Simulation summary

| Compound | Case | Theory | Height of Cl above the clean surface's top atoms [Å] | Distance from Cl to the nearest Ti [Å] | Bader charge of Cl [e] |
|---|---|---|---|---|---|
| atomic Cl on the Si/Ti-terminated C54-TiSi2(131) surface | Miller indices for a < b < c, chlorine at 1.4 atoms/nm², most favourable site | rev-vdW-DF2 | 2.35 | 2.23 | -0.58 |